orthorhombic holmium ruthenium boride (HoRuB₄) (space group Pbam) by r²SCAN => plasma energy 2.82 eV, RMS Fermi velocity 4.88 ×10⁵ m/s, ρλ 31.9 ×10⁻¹⁶ Ω m², minimum plasma energy ħω_p 2.65 eV, highest plasma frequency ωp in any direction 2.94 eV, resistivity–mean free path product along the best axis 28.5 ×10⁻¹⁶ Ω m²
tetragonal lanthanum nickel phosphide (LaNi₂P₄) (space group I4/mmm) by r²SCAN => plasma energy 3.38 eV, RMS Fermi velocity 5.46 ×10⁵ m/s, ρλ 24.1 ×10⁻¹⁶ Ω m², minimum plasma energy ħω_p 2.67 eV, highest plasma frequency ωp in any direction 3.69 eV, resistivity–mean free path product along the best axis 20.4 ×10⁻¹⁶ Ω m²
orthorhombic bismuth rhodium oxide (Bi₃RhO₇) (space group C222₁) by r²SCAN => plasma energy 1.90 eV, RMS Fermi velocity 1.97 ×10⁵ m/s, ρλ 30.0 ×10⁻¹⁶ Ω m², minimum plasma energy ħω_p 1.55 eV, highest plasma frequency ωp in any direction 2.09 eV, resistivity–mean free path product along the best axis 26.7 ×10⁻¹⁶ Ω m²
hexagonal intermetallic ScZrAu₂Ga₂ (space group P-6m2) by r²SCAN => plasma energy 3.06 eV, RMS Fermi velocity 3.22 ×10⁵ m/s, ρλ 18.6 ×10⁻¹⁶ Ω m², minimum plasma energy ħω_p 2.81 eV, highest plasma frequency ωp in any direction 3.52 eV, resistivity–mean free path product along the best axis 13.5 ×10⁻¹⁶ Ω m²
rhombohedral intermetallic Ir₃Sn₄ (space group R-3m) by r²SCAN => plasma energy 5.20 eV, RMS Fermi velocity 7.40 ×10⁵ m/s, ρλ 14.5 ×10⁻¹⁶ Ω m², minimum plasma energy ħω_p 2.76 eV, highest plasma frequency ωp in any direction 6.06 eV, resistivity–mean free path product along the best axis 10.7 ×10⁻¹⁶ Ω m²
Ba5PtAu2O (space group Cmc21) by r²SCAN => plasma energy 1.57 eV, RMS Fermi velocity 2.59 ×10⁵ m/s, ρλ 54.7 ×10⁻¹⁶ Ω m², minimum plasma energy ħω_p 1.50 eV, highest plasma frequency ωp in any direction 1.61 eV, resistivity–mean free path product along the best axis 48.4 ×10⁻¹⁶ Ω m²
trigonal barium lanthanum cobalt oxide (BaLa₂Co₃O₉) (space group P-3) by r2SCAN+U => plasma energy 2.60 eV, RMS Fermi velocity 6.61 ×10⁵ m/s, ρλ 51.6 ×10⁻¹⁶ Ω m², minimum plasma energy ħω_p 2.44 eV, highest plasma frequency ωp in any direction 2.68 eV, resistivity–mean free path product along the best axis 48.1 ×10⁻¹⁶ Ω m²
tetragonal TiVSi₂As₂ (space group P4mm) by r²SCAN => plasma energy 3.15 eV, RMS Fermi velocity 3.86 ×10⁵ m/s, ρλ 19.9 ×10⁻¹⁶ Ω m², minimum plasma energy ħω_p 1.86 eV, highest plasma frequency ωp in any direction 3.62 eV, resistivity–mean free path product along the best axis 15.2 ×10⁻¹⁶ Ω m²
hexagonal intermetallic Y₃PdAl₅ (space group P-62m) by r²SCAN => plasma energy 3.11 eV, RMS Fermi velocity 5.05 ×10⁵ m/s, ρλ 26.5 ×10⁻¹⁶ Ω m², minimum plasma energy ħω_p 3.04 eV, highest plasma frequency ωp in any direction 3.15 eV, resistivity–mean free path product along the best axis 25.6 ×10⁻¹⁶ Ω m²
monoclinic intermetallic BaAg₃Ga₂ (space group C2/m) by r²SCAN => plasma energy 3.71 eV, RMS Fermi velocity 4.90 ×10⁵ m/s, ρλ 19.1 ×10⁻¹⁶ Ω m², minimum plasma energy ħω_p 2.87 eV, highest plasma frequency ωp in any direction 4.52 eV, resistivity–mean free path product along the best axis 13.5 ×10⁻¹⁶ Ω m²
La5Ru (space group C2/m) by r²SCAN => plasma energy 2.46 eV, RMS Fermi velocity 3.27 ×10⁵ m/s, ρλ 28.4 ×10⁻¹⁶ Ω m², minimum plasma energy ħω_p 1.84 eV, highest plasma frequency ωp in any direction 2.82 eV, resistivity–mean free path product along the best axis 22.4 ×10⁻¹⁶ Ω m²
monoclinic silver niobium fluoride (Ag₂NbF₈) (space group C2/m) by r2SCAN+rVV10 => plasma energy 1.62 eV, RMS Fermi velocity 3.65 ×10⁵ m/s, ρλ 68.1 ×10⁻¹⁶ Ω m², minimum plasma energy ħω_p 0.03 eV, highest plasma frequency ωp in any direction 2.80 eV, resistivity–mean free path product along the best axis 22.8 ×10⁻¹⁶ Ω m²